| Crystal | System | Method | Remark | ΔH‡ (298 K), one step, relative to separated reactants [kJ/mol] |
|---|---|---|---|---|
| gas-phase reaction Ir(acac)(cod) + H2 → IrH(cod) + Hacac | acac: acetylacetonato, cod: 1,5-cyclooctadiene | ωB97M(2)//ωB97M-V | not checked against measurements; the saddle lies below the separated products; oxidative addition wasn't searched | 121.3 |